First-principles data

DFT-PBEsol run on tetragonal Al3Ir2Fe [P4/mmm, #123] finished: elastic Debye temperature = 489.7 K
N12 run on Rb3BrI2 [P-3m1] finished: elastic Debye temperature = 114.1 K
PET-OMAD-S+D3(BJ) (machine-learned potential) run on orthorhombic Al5AsSb4 [Imm2, #44] finished: elastic Debye temperature = 289.0 K
PET-MAD-S 1.6 (machine-learned potential) run on monoclinic WZrO4 [Pc, #7] finished: elastic Debye temperature = 464.6 K
GFN1-xTB (tight binding) run on monoclinic Al3GaP3Sb [Cm, #8] finished: elastic Debye temperature = 361.7 K
DFT-PBEsol run on monoclinic In4BAs3Sb2 [Cm, #8] finished: elastic Debye temperature = 246.6 K
DFT-PBEsol run on rhombohedral TaYN2 [R-3m, #166] finished: elastic Debye temperature = 552.4 K
DFT-PBEsol run on hexagonal Co3CdGe2 [P6/mmm, #191] finished: elastic Debye temperature = 421.3 K
hybrid DFT (HSE06) run on SrCaZnTeO6 [Cm] finished: elastic Debye temperature = 433.3 K
PET-OMat-S (machine-learned potential) run on rhombohedral Co4As3PSeS3 [R3, #146] finished: elastic Debye temperature = 527.6 K
hybrid DFT (HSE06) run on rhombohedral La2BCl [R-3m, #166] finished: elastic Debye temperature = 251.0 K
DFT-PBEsol run on KHBr2 [I4/mcm] finished: elastic Debye temperature = 170.7 K
DFT-PBEsol run on Sr2BaAl [P4mm] finished: elastic Debye temperature = 171.6 K
DFT (r2SCAN) run on cubic GaAg2Ce [Fm-3m, #225] finished: elastic Debye temperature = 111.9 K
DFT-PBEsol run on rhombohedral Ge5SSe3Te [R3m, #160] finished: elastic Debye temperature = 280.3 K
DFT-PBEsol run on CaCu2 [Imma] finished: elastic Debye temperature = 301.1 K
DFT (r2SCAN) run on tetragonal Sr4SSe3 [P4/mmm, #123] finished: elastic Debye temperature = 285.9 K
DFT-PBEsol run on monoclinic PbGe9 [Cm, #8] finished: elastic Debye temperature = 289.5 K
DFT-PBEsol run on GeSi3C3Sn [Cm] finished: elastic Debye temperature = 651.5 K
DFT-PBEsol run on NbRu2Ni [P4/mmm] finished: elastic Debye temperature = 495.0 K
DFT-PBEsol run on orthorhombic GeSiO4 [Cmmm, #65] finished: elastic Debye temperature = 902.4 K
DFT-PBEsol run on monoclinic In6Cd3Hf2La [C2/m, #12] finished: elastic Debye temperature = 248.9 K
DFT-PBEsol run on tetragonal SnCuNi2 [I4/mmm, #139] finished: elastic Debye temperature = 335.8 K
DFT-PBEsol run on orthorhombic In2Sc3N5 [Immm, #71] finished: elastic Debye temperature = 647.5 K, hole mass (harmonic mean over directions) = 0.439 m_e